Simulation summary

compound; symmetry; system; theory; remark; result; experiment
wurtzite BN; -; -; revPBE+D3(BJ); -; "elastic constant C33 1072 GPa; elastic constant C44 346.9 GPa; Poisson's ratio (Hill average) 0.111; Vickers hardness (empirical estimate) 61.06 GPa; longitudinal speed of sound in a polycrystal 16.16 km/s; transverse speed of sound in a polycrystal 10.68 km/s"; "Knoop hardness = 3400 kgf/mm² (wurtzite), longitudinal speed of sound = 16000 m/s, or 16 km/s (wurtzite, orientational average, inelastic X-ray scattering), transverse speed of sound = 11.45 km/s (wurtzite, orientational average, inelastic X-ray scattering); BN (cubic, F-43m): Poisson's ratio = 0.12"
Al5P2As2Sb; I-4m2; -; DFT-LDA; doubtful; electron effective mass 0.42 m_e; -
TaB; Fm-3m; -; GGA-PBEsol; -; "density of states within about 0.2 eV of the Fermi level 0.184 states/eV per atom; mean Fermi velocity 6.364 10⁵ m/s"; -
cubic ZnS; -; uniaxial ε_[110] = -2.4%, ε⊥ = 0; GGA-PBEsol; -; computed smallest direct gap 1.883 eV; unstrained ZnS (zincblende, F-43m): band gap = 3.7 eV (300 K)